[r2SCAN on HSE06 geometries] wurtzite OZn (#186), N(O)-Cu(Zn), charge +2, spin 1, about Cs symmetry, nucleus: Zn with 3 O at 1.95 Å and 1 N at 2.13 Å, 2.13 Å from the atom with the most spin (remark: the isotropic part lacks core polarization): isotropic ⁶⁷Zn hyperfine coupling a = 8.02 MHz, axial ⁶⁷Zn hyperfine coupling b (A∥ = a + 2b) = 1.52 MHz
[r2SCAN on HSE06 geometries] GaInO4Zn (#10), O(i) center, Ga and Zn ordered in rows, charge -1, spin 1/2, about Cs symmetry, nucleus: Zn with 5 O at 1.96 to 2.15 Å, 1.96 Å from the atom with the most spin, mean of 2 alike (remark: this charge is never the stable one; the state is in doubt; the isotropic part lacks core polarization): isotropic ⁶⁷Zn hyperfine coupling a = -20.3 MHz, axial ⁶⁷Zn hyperfine coupling b (A∥ = a + 2b) = 0.66 MHz
[r2SCAN on HSE06 geometries] diamond cubic Si, Zn(Si)-Ga(Si), charge 0, spin 1/2, about Cs symmetry, nucleus: Zn with 3 Si at 2.32 to 2.40 Å, part of the defect, 2.39 Å from the atom with the most spin (remark: probably depends on the cell's size; the isotropic part lacks core polarization): isotropic ⁶⁷Zn hyperfine coupling a = -11.7 MHz, axial ⁶⁷Zn hyperfine coupling b (A∥ = a + 2b) = 7.19 MHz